Calculated properties

Compound	Space group	Method	Remark	Result
orthorhombic FeSeS	Pmn2$_{1}$	DFT (PBEsol)	doubtful	mean electronic dielectric constant ε$_{∞}$ 23.06; long-wavelength index of refraction (isotropic average) 4.803
Cs4F2ICl	P4/m	DFT (PBEsol)	-	mean electronic dielectric constant ε$_{∞}$ 2.798; long-wavelength index of refraction (isotropic average) 1.673; birefringence (n$_{e}$ − n$_{o}$) 0.056